Simulation summary

formula; symmetry; theory; remark; alloy formation enthalpy from the Fm-3m parent compounds CdS and ZnS [meV per atom]
ordered Zn0.25Cd0.75S; Pm-3m; SevenNet-0 (machine-learned potential); doubtful: the cell and its end members may not have kept one structure; 27.61
ordered Zn0.75Cd0.25S; Pm-3m; DFT (r2SCAN); doubtful: the cell and its end members may not have kept one structure; 49.05